the aqueous cleavage of the B-O bond of B(OH)2-OSi(OH)3 (a cluster model of borosilicate glass) by water (helped by H2PO4⁻), 3 further explicit waters, etchant at 1 mol/L, an alternative to the lowest path found, associative path
functional: ωB97M-V/SMD//B3LYP-D4
remark: this method missed its lab check
Gibbs energy barrier at 25 °C (largest rise from the reactants or any minimum reached first): 33.5 kJ/mol

amorphous In-Ga-Zn oxide (In:Ga:Zn = 2:1:1), O atom (bonded to 3 In and 1 Ga; 3.54 Å from the defect) at interstitial H (charge -1; as a hydroxyl; nearest metals In at 2.5 Å, In at 2.7 Å, Zn at 2.8 Å, Zn at 2.8 Å and In at 2.9 Å)
functional: DFT (r2SCAN)
remark: such values missed their lab check; a learned potential made the glass; the structure isn't a minimum in HSE06; metals trap two of the electrons, and in HSE06 such forms are almost never as stable as charge +1; includes a lasting rearrangement of the glass
quadrupole coupling C_Q of ¹⁷O: 2.92 MHz
field-gradient asymmetry η: 0.85

C solute at the hcp Ru (21-31) twin boundary, interstitial, 3.21 solute atoms per nm²
functional: DFT (r2SCAN)
shortest C-Ru distance: 2.03 Å
Bader charge of the C solute: -0.82 e
expansion normal to the boundary, relative to the clean one: 0.10 Å

H–Si(110) (every top-layer Si singly H-terminated), B2H6 adsorbed, 1.25 nm² cell, gas at 10 Pa
functional: transition-state theory on optB88-vdW//r²SCAN+rVV10
remark: not checked against measurements
log10 of the equilibrium fractional coverage by the intact molecule, ignoring reactions (250 °C): -8.1

orthorhombic-phase (100) HfO2 on top of a-SiO2, Hf atom (bonded to 7 O at 2.04 to 2.23 Å; 6.3 Å into the orthorhombic HfO2 from the interface) in a stack
functional: HSE06 ΔSCF
remark: atoms' shifts narrowly missed their lab check; one small model of the interface; the frozen core made Hf's shifts 21% too large in test molecules
core-level Hf 4f binding-energy shift (relative to the mean line inside the orthorhombic HfO2): -0.01 eV

Na atom occupying an Ta site in amorphous Ta2N, mean over sites
functional: RPBE on r²SCAN geometries
remark: not checked against measurements; a learned potential made the glass; other atoms move most in some hops; some hops end in hardly any well; only 1 site gave a value; sites were chosen for an easy hop of the host's atom
barrier to hop into a neighbouring Ta vacancy: 0.35 eV

α-cristobalite SiO2(101) with 4.9 single silanols per nm², etch step (*CH2)2(*O)SiF + HF(g) → (*CH2)2SiF2 + *OH (HF breaking the Si-O back bond; CH2 in place of two of the site's O neighbours), 1.63 nm² cell
functional: r²SCAN+rVV10
highest occupied level of the slab (before the step, relative to vacuum): -7.67 eV
lowest unoccupied level of the slab (before the step, relative to vacuum): -1.38 eV
change in the cell's outward dipole (at the transition state, from the surface before the step): -0.34 e Å

adsorbate-free Mo(110), surface Mo atom (bonded to 10 Mo, and to Cl and B of the adsorbate; 0.1 Å above the adsorbate-free surface's top heavy atom; one of 3 alike) beside intact adsorbed BCl3, coverage 0.89 per nm²
functional: r²SCAN on r²SCAN+rVV10 geometries
remark: at best metastable, as a reacted form is lower
Bader charge of Mo (ground state): 0.21 e
Bader charge of Mo (with the core hole, counting its charge): -0.23 e
range of the initial-state Mo 3d5/2 shifts over the like atoms (highest less lowest): 0.16 eV

the gas-phase dissociative ionization e⁻ + SiHClBrI → SiHClBr + I⁺ + 2 e⁻
functional: CCSD(T)//ωB97X-D3(BJ)
remark: not checked against measurements
thermochemical threshold energy at 0 K: 13.32 eV

InGaZnO4 in a low-density amorphous state at 5.24 g/cm³, O atom (bonded to 1 In, 1 Ga and 1 Zn at 1.81 to 2.20 Å), defect-free, quenched sample 1
functional: DFT (r2SCAN)
remark: such values missed their lab check; a learned potential made the glass
quadrupole coupling C_Q of ¹⁷O: 3.36 MHz
field-gradient asymmetry η: 0.68

the gas-phase dissociation Zn(CH2tBu)Cl → Zn(CH2tBu) + Cl
functional: r²SCAN-D4//ωB97X-D3(BJ)
remark: not checked against measurements
bond dissociation energy at 0 K: 4.65 eV

cleavage of the Si–Si bond in the Si cluster model SiH2(OH)-SiH2SiH3 by aqueous OH⁻, 3 further explicit waters, etchant at 1 mol/L, associative path
functional: B3LYP-D4/C-PCM
remark: this method missed its lab check
Gibbs energy rise at 25 °C (between the two points that set ωB97M-V's barrier): 58.9 kJ/mol